Formula; System; Functional; Remark; Mean ICOHP per Cl–Si bond, added Cl with 1 Si neighbours [eV]; Mean ICOBI per Cl–Si bond, added Cl with 1 Si neighbors
4H-SiC(0001) surface with every top-layer Si capped by one H, after 3.1 H per nm² are exchanged for Cl; cell area 0.98 nm²; r²SCAN+rVV10; "from a provisional projection; on the hexagonally stacked one of this polytype's two terraces"; -7.37; 0.86